Calculated properties

According to HSE06-D3(BJ)//r2SCAN+rVV10, the reaction La(dmae)3* → La vacancy + La(dmae)3(g) (dmae = 2-dimethylaminoethoxide) at a top La atom (originally bonded to 9 F) on LaF3 surface with (0001) orientation (1.33 nm² surface cell) (remark: not checked against measurements; a state may be metastable; crowded by its periodic images) has an E_des of the etch product of 6.63 eV.
At the rev-vdW-DF2//r2SCAN+rVV10 level, the reaction La* + 3 Cl* + 2 HNMe2(g) → La vacancy + LaCl(NMe2)2(g) + 2 HCl(g) at a top La atom (originally bonded to 8 Cl) on LaCl3(10-10) (1.96 nm² cell) (remark: r2SCAN+rVV10 missed its lab check on which materials etch) shows an overall energy of reaction per atom etched of 7.07 eV.
According to HSE06 ΔSCF on r2SCAN geometries, an O atom (neighbours Ga at 1.86 Å (which has 4 O), Ga at 1.87 Å (5 O), Ga at 2.09 Å (5 O)) in In-Ga-O in the amorphous phase (In:Ga at. ratio 1:5) (undefected host, quenched structure no. 3) (remark: not checked against measurements; a learned potential made the glass) has an O 1s core-level binding energy shift relative to the O average in the defect-free film of -0.09 eV.
According to r2SCAN+rVV10//rev-vdW-DF2, atomic H adsorbed on Ni/Si-terminated NiSi(111) precovered with 1.9 dmap per nm² (1.54 nm² cell, dmap: 1-dimethylamino-2-propoxide) (remark: the same calculation in rev-vdW-DF2 missed its lab check on clean surfaces; the layer rearranges into a lower form than its reference) has a formation energy w.r.t. H2 gas of -0.76 eV.
According to r2SCAN+rVV10//rev-vdW-DF2, Ti(CH3)* + H* → Ti* + CH4* over the Si/Ti-terminated Ti5Si3 (0001) surface (remark: this method puts whole depositions too far uphill; run without spin, with rev-vdW-DF2's change with spin added; the program warned about an electronic state) has a ΔE_rxn (species adsorbed separately) of 1.44 eV.
According to r2SCAN+rVV10, the etch step (*O)3Si(CH3) + HF(g) + H2O(g) → (*O)3SiF + CH4(g) + H2O(g) (HF replacing CH3, with H2O as the proton's relay) on SiO2(101) surface in the α-cristobalite phase with a silanol number of 4.9 OH/nm² (single silanols) (1.63 nm² surface cell) (remark: not checked against measurements) has a combined adsorption energy E_ads of both molecules in the pre-reaction complex (negative if favourable) of -1.42 eV and a ΔE on going from isolated reactants to isolated products at the preferred site among those tested of -1.51 eV.
According to ωB97X-D3(BJ), the transition state of the gas-phase insertion HfF4 + SiF2 → Hf(SiF3)F3 (singlet path, step 2 of 2) has an imaginary frequency magnitude of 49 1/cm and a Σq_Hirshfeld (atoms of reactant 1) of 0.05 e.
According to r2SCAN+rVV10, the reaction AsH3(g) + Cl* → AsH2* + HCl(g) (exchange with a surface group; the two bonds swap partners) at a surface Ge atom on Cl-terminated Ge(110) (1.36 nm² surface cell) (remark: includes the strain of a crowded layer) has a d_As-Ge (new bond, final state) of 2.46 Å.
According to HSE06, a P atom occupying a Si lattice site neighboring a B atom occupying a Si lattice site in hafnon (hafnium silicate) (charge -1, spin 1/2, about C1 symmetry, nucleus: Hf with 8 O at 2.11 to 2.27 Å, 3.48 Å from the atom with the most spin) (remark: this charge is never the stable one; the isotropic part lacks core polarization) has a principal component of A(¹⁷⁷Hf) with the smallest absolute value of -6.15 MHz, a ¹⁷⁷Hf principal hyperfine coupling constant (middle by magnitude) of -7.11 MHz and a ¹⁷⁷Hf HFC principal value A_ii (greatest in magnitude) of -7.13 MHz.
At the r2SCAN+rVV10 level, the reaction O-H* + O-AlMe(OiPr)* → (O)2Al(OiPr)* + CH4 (later ligand exchange; following O-H* + AlMe2(OiPr) → O-AlMe(OiPr)* + CH4; the grafted Al is bonded to one O and one OH of the surface) on Si(100)-(2×1), with one OH and one H on each dimer, and every OH on the same side of the row (1.18 nm² cell) (remark: not checked against measurements) shows a reaction energy to the separated products of -0.33 eV, a surface reaction energy before desorption of the gaseous product of -0.47 eV and a desorption energy of the gas-phase product of 0.14 eV.
According to HSE06, interstitial Pt in 1T-HfS2 (P-3m1) (remark: a lower state may be missing; a further charge may be stable; a charge may not be stable; this method missed its lab check) has a most positive stable charge of 4 e.
According to r2SCAN+rVV10//rev-vdW-DF2, the reaction ScCp3* → Sc(cyclo[CCHCHCHCH])Cp2* + H* on Al/Sc-terminated Al3Sc(111) precovered with 2.5 (Cp) per nm² (surface cell area 2.03 nm²) (remark: the same calculation in rev-vdW-DF2 missed its lab check on clean surfaces' barriers; the surface itself rearranges; only an estimate, as no saddle converged) has a ΔΔE_TS (covered − clean, each vs. gas phase) of 0.40 eV.
At the r2SCAN+rVV10 level, TiO2:Gd,H (rutile, 1 Gd_Ti + 1 H_i in 16 f.u.) (most favorable arrangement found, P1 symmetry, no external stress) (remark: not checked against measurements; the rutile cell can't hold a distortion that may lower it; 4f levels left out) shows a calculated bandgap of 2.31 eV.
At the HSE06 level, Ir on Al's site in wurtzite AlN (P63mc) (charge +1, spin 1/2, about C1 symmetry, nucleus: N with 3 Al at 1.87 to 1.92 Å and 1 Ir at 1.97 Å, 1.97 Å from the atom with the most spin) shows a ¹⁴N isotropic hyperfine coupling constant of 10.0 MHz, a ¹⁴N anisotropic hyperfine constant b (A∥ = a + 2b) of 6.54 MHz, an atomic spin population (Voronoi partitioning) of 0.116 electrons, an integrated s spin density inside the atomic PAW sphere of 0.004 electrons and a l = 1 component of the spin population in the atom's PAW sphere of 0.066 electrons.
According to rev-vdW-DF2, solid AlCe(OtBu)7 (molecular crystal, space group R3, 1 formula unit per primitive cell) (remark: this method missed its lab check on differences between like compounds) has a zero-point energy contribution to the sublimation enthalpy of -1.6 kJ mol⁻¹.
According to binary-encounter-Bethe (BEB) theory on G0W0 levels//ωB97X-D3(BJ), gaseous SbCl3(SMe2) (name: trichloro(dimethyl sulfide)antimony) (remark: not checked against measurements) has an electron-impact total ionization cross section (TICS) at 10 eV of 0.163 Å², an electron-impact total ionization cross section (TICS) at 12 eV of 1.11 Å², an electron-impact total ionization cross section (TICS) at 15 eV of 4.55 Å², an electron-impact total ionization cross section (TICS) at 20 eV of 10.8 Å², an electron-impact total ionization cross section (TICS) at 30 eV of 19.0 Å² and an electron-impact total ionization cross section (TICS) at 50 eV of 24.8 Å².
According to HSE06, Y on In's site in bixbyite In2O3 (Ia-3) (C2-symmetric In site, charge +2) has a minimum principal value of the onsite force-constant tensor Φ_ii of the yttrium atom of 15.9 eV/Å², an on-site force constant of Y along the intermediate principal axis of 20.9 eV/Å² and an on-site spring constant k_max of yttrium in the direction of greatest stiffness of 25.0 eV/Å².
At the HSE06 on r2SCAN geometries level, a Zn atom (neighbours O at 1.86, 1.90 and 1.99 Å; nearest metal Zn at 2.85 Å; 2.22 Å from the defect) at an O vacancy (charge +2; the missing O was bonded to 1 Ga and 3 Zn; nearest metals Zn at 2.2 Å, Zn at 2.4 Å, Zn at 2.8 Å, Ga at 2.9 Å and Ga at 3.1 Å) in amorphous Ga-Zn oxide (Ga:Zn = 1:5) (remark: such values missed their lab check; a learned potential made the glass; includes a lasting rearrangement of the glass) shows a ⁶⁷Zn C_Q of 49.1 MHz and a quadrupole asymmetry parameter η of 0.70.
According to ωB97M-V/SMD//B3LYP-D4 with no outer waters, the aqueous conversion of [Sn(H2PO4)2(OH)2(H2O)2] (octahedral, singlet, ligand bound by 2 phosphoryl O, protonated at phosphoryl O ×4) to [Sn(H2PO4)(H3PO4)(OH)3(H2O)] (octahedral, singlet, ligand bound by 2 phosphoryl O, protonated at phosphoryl O ×5) (balanced by liquid water; ligand, in any protonation state: phosphate) (remark: not checked against measurements) has a standard ΔG at 25 °C of 7.0 kJ mol⁻¹.
At the HSE06 on r2SCAN geometries level, an O atom (bonded to 4 Zn; 3.57 Å from the defect) at interstitial H (charge -1; as a hydroxyl; nearest metals Zn at 2.4 Å, Zn at 2.5 Å, Zn at 2.5 Å, Zn at 2.6 Å and In at 3.0 Å) in amorphous In-Zn oxide (In:Zn = 2:1) (remark: such values missed their lab check; a learned potential made the glass; it may ionize in a larger cell; metals trap two of the electrons, and in HSE06 such forms are almost never as stable as charge +1) shows a ¹⁷O C_Q of 1.04 MHz.
At the r2SCAN+rVV10 level, one He atom in SiOₓ (amorphous, x = 1.75, cell formula Si40O70) (energetically preferred site in one glass model, centered 3.08 Å from the nearest atom of the unperturbed network, closest approach He–O at 3.10 Å, guest at rest) (remark: the glass is a bond-switching model) shows a QTAIM charge of He of -0.01 e, a largest atomic displacement u_max (glass atoms only) of 0.03 Å and a distortion energy of the glass matrix of 0.00 eV.
According to ωB97M-V/C-PCM//B3LYP-D4, the aqueous cleavage of the Si-O bond of Si(OSi(OH)3)(OH)2-OSi(OH)3 (a cluster model of SiO2) by water (helped by H3PO4) (3 additional explicit H₂O, etchant at 1 mol L⁻¹, associative reaction path) (remark: this method missed its lab check) has a ΔG‡(25 °C, largest rise from reactants or any earlier minimum) of 78.3 kJ mol⁻¹ and a log10 k (Eyring, per bond, k in s⁻¹, 25 °C, 1 M etchant) of -0.9.
According to LAK on r2SCAN geometries, an O atom (bonded to 2 In and 1 Ga; 3.53 Å from the defect) at interstitial H (charge -1; as a hydroxyl; nearest metals Ga at 2.4 Å, In at 2.5 Å, In at 2.6 Å, Ga at 2.6 Å and Ga at 2.8 Å) in In-Ga-O in the amorphous phase (In:Ga at. ratio 1:1) (remark: such values missed their lab check; a learned potential made the glass; it may ionize in a larger cell; metals trap two of the electrons, and in HSE06 such forms are almost never as stable as charge +1; includes a lasting rearrangement of the glass) has a ¹⁷O C_Q of 5.23 MHz.
At the PBEsol on r2SCAN geometries level, an extra Mg atom in amorphous Ru50Zr50 (relaxed from the largest voids, mean over sites) (remark: the same calculation in r2SCAN missed its lab check; a learned potential made the glass; some hops end in hardly any well; single hops understate the barrier to diffusion) shows an energy barrier of the most facile single hop of 1.26 eV.
At the ωB97M-V/SMD//B3LYP-D4 level, HO2⁻ attack on the Ti-N bond of Ti(OH)3-NHTi(OH)3 in water, with the O-O bond of HO2⁻ kept intact (cluster model of an oxidised Ti nitride surface) (3 additional explicit waters, etchant concentration 1 mol/L, via initial coordination of the entering group to the metal) (remark: this method missed its lab check; includes the metal's uptake of water; the metal may hold too few waters; forms with a further bridge, which can be much lower, were left out) shows a ΔG(isolated reactants → Ti–N cleavage TS4) at 25 °C of -83.3 kJ mol⁻¹ and a product-complex free energy at 25 °C, referenced to the free reactants of -159.3 kJ mol⁻¹.
According to r2SCAN ΔSCF on r2SCAN+rVV10 geometries, a C atom (bonded to 3 H and C; 3.8 Å above the adsorbate-free surface's top heavy atom; one of 2 alike) of intact adsorbed SiH3(NiPr2) on clean m-HfO2(-111) (0.76 nm⁻² coverage) (remark: not checked against measurements; at best metastable, as a reacted form is lower) has a chemical shift ΔE_b of the carbon 1s binding energy relative to carbon bonded to 3 hydrogen atoms and to carbon in SiH3(NiPr2) vapour of -0.61 eV, an initial-state C 1s CLS vs. C with 3 H and one C as nearest neighbors in SiH3(NiPr2) vapor of 0.38 eV and a relaxation contribution to the C 1s chemical shift, referenced to carbon bonded to 3 H and one C in the free SiH3(NiPr2) molecule of -0.99 eV.
At the PBEsol on r2SCAN geometries level, vacancy-mediated Pt diffusion in iridium monosilicide (IrSi) (Pnma, #62) (Ir-site species + V_Ir pair, cell setting with b < a < c) (remark: the same calculation in r2SCAN missed its lab check; an upper bound) shows an E_a for diffusion at constant c_v of 3.12 eV.
At the RPBE on r2SCAN geometries level, Ir replacing W at the peak of the γ-surface path for a 1/2[11-1] displacement on (112) in tungsten (W) (Im-3m, #229) (remark: not checked against measurements) shows a segregation energy at the site closest to the fault plane (negative = bound) of -1.259 eV.
At the r²SCAN level, a Zn atom (bonded to 5 O at 1.92 to 2.27 Å) in amorphous InGaZnO_x (In/Ga/Zn molar ratio 2/3/1) (undefected host, quenched structure no. 8) (remark: such values missed their lab check; a learned potential made the glass; the sign means little, as η is near 1) shows a ⁶⁷Zn C_Q of -9.5 MHz and a quadrupole asymmetry parameter η of 0.97.
According to r2SCAN-D4//ωB97X-D3(BJ), gaseous BMe2(NiPr2) (name: (diisopropylamino)dimethylborane) (remark: this method's mean absolute error is over its lab check's limit) has a vertical ionization energy of 8.30 eV.
According to HSE06, a V_O filled by one H in amorphous In-Ti-O, In:Ti = 5:1 (remark: a learned potential made the glass; not checked against measurements; leaves out levels buried in the valence band; some of its traps are shallow in r2SCAN, and may ionise in a larger cell) has a σ(occupied KS defect level) over sites, q = -1 of 0.23 eV.
At the RPBE level, a single Ir adatom on Al(111) under 1.5% of biaxial tension (remark: the same calculation in r2SCAN+rVV10 missed its lab check on metal adatoms; the adatom is metastable, as it's lower once it enters or rearranges the surface; it's partly embedded in the top layer) shows an E_ad, free-atom reference (negative for exothermic adsorption) of -6.452 eV.